| compound | system | method | remark | O K-edge XANES peak height (absolute cross section, peak 1 of 2) [Mb] | absolute height of the 2nd of 2 peaks in the oxygen K-edge absorption spectrum [Mb] |
|---|---|---|---|---|---|
| a-InZnO (In:Zn = 2:1) | O atom (of a hydroxyl; neighbours In at 2.21 Å (which has 6 O), In at 2.30 Å (5 O), In at 2.37 Å (6 O); H at 0.970 Å; 0.97 Å from the defect) at interstitial H (charge +1; as a hydroxyl; nearest metals In at 2.6 Å, In at 2.6 Å, In at 2.9 Å, In at 3.4 Å and In at 3.5 Å), 1 eV broadening, energy scale calibrated to ZnO's measured peak | LAK with a full core hole on r²SCAN geometries | not checked against measurements; a learned potential made the glass | 1.73 | 0.70 |